1. PtIr2 (P-3m1): DFT (r2SCAN) energy of formation 0.05 eV per atom